| formula | case | theory | remark | log10 of the defect diffusion coefficient in cm²/s at 100 °C, with the Fermi level at the CBM and trapping at charge -1 | log10 of the defect diffusion coefficient in cm²/s at 200 °C, with the Fermi level at the CBM and trapping at charge -1 | log10 of the defect diffusion coefficient in cm²/s at 300 °C, with the Fermi level at the CBM and trapping at charge -1 | log10 of the defect diffusion coefficient in cm²/s at 400 °C, with the Fermi level at the CBM and trapping at charge -1 |
|---|---|---|---|---|---|---|---|
| hydrogen interstitial (H_i) in low-density amorphous InGaZnO4, density 5.53 g/cc | 168-atom supercell, sample 6 | HSE06 (relaxed in HSE06) + transition-state theory with r2SCAN prefactors | a learned potential made the glass; the activation energy is too high, to judge by measurements | -19.9 | -16.3 | -14.0 | -12.4 |